Computed values

r2SCAN run on YbCu2 (Imma) finished: average Yb Bader charge = 1.34 e, average Cu Bader charge = -0.67 e
r2SCAN run on tetragonal P2O5 (phosphorus pentoxide) (P4_12_12, #92) finished: average P Bader charge = 3.89 e, average O Bader charge = -1.56 e
r2SCAN run on tetragonal Nb7Au (P4/mmm, #123) finished: average Nb Bader charge = 0.21 e, average Au Bader charge = -1.50 e
r2SCAN run on monoclinic Ag2Zn5Ga4 (C2/m, #12) finished: average Ag Bader charge = -0.20 e, average Zn Bader charge = 0.02 e, average Ga Bader charge = 0.07 e
r²SCAN+rVV10 run on monoclinic C12H8FeN10 (C2/m, #12) finished: average Fe Bader charge = 1.42 e, average C Bader charge = 0.75 e, average N Bader charge = -1.13 e, average H Bader charge = 0.12 e
r2SCAN run on tetragonal La14ScAl (P4/mmm, #123) finished: average La Bader charge = 0.10 e, average Sc Bader charge = 0.16 e, average Al Bader charge = -1.53 e
r²SCAN+rVV10 run on triclinic C14H18Cl2N2Pd (P-1, #2) finished: average N Bader charge = -1.26 e, average H Bader charge = 0.06 e, average Pd Bader charge = 0.74 e, average C Bader charge = 0.13 e, average Cl Bader charge = -0.58 e
r2SCAN run on MgZr2In (I4/mmm) finished: average Zr Bader charge = 0.26 e, average In Bader charge = -1.78 e
r2SCAN run on La2NbIr4Ge3 (P-4m2) finished: average La Bader charge = 1.59 e, average Nb Bader charge = 1.19 e, average Ir Bader charge = -1.21 e, average Ge Bader charge = 0.15 e
r2SCAN run on orthorhombic CoPdGe2 (Pmc2_1, #26) finished: average Co Bader charge = -0.09 e, average Pd Bader charge = -0.39 e, average Ge Bader charge = 0.24 e
r2SCAN run on tetragonal NiPd2Pt (P4/mmm, #123) finished: average Ni Bader charge = 0.43 e, average Pd Bader charge = -0.03 e, average Pt Bader charge = -0.38 e
r2SCAN run on hexagonal Pt2InBi (P-6m2, #187) finished: average Pt Bader charge = -0.81 e, average In Bader charge = 0.88 e, average Bi Bader charge = 0.73 e
r2SCAN run on tetragonal NbPd6Au (P4/mmm, #123) finished: average Nb Bader charge = 1.59 e, average Pd Bader charge = -0.23 e, average Au Bader charge = -0.23 e
r2SCAN run on tetragonal YZrIn2 (P4/mmm, #123) finished: average Y Bader charge = 1.24 e, average Zr Bader charge = 0.91 e, average In Bader charge = -1.08 e
r²SCAN+U run on triclinic MgCr2(PO4)2 (P-1, #2) finished: average Mg Bader charge = 1.79 e, average Cr Bader charge = 1.51 e, average P Bader charge = 3.88 e, average O Bader charge = -1.57 e
r²SCAN+rVV10 run on tetragonal ordered In0.8Ga0.2I (I4/m, #87) finished: average In Bader charge = 0.62 e, average Ga Bader charge = 0.56 e, average I Bader charge = -0.61 e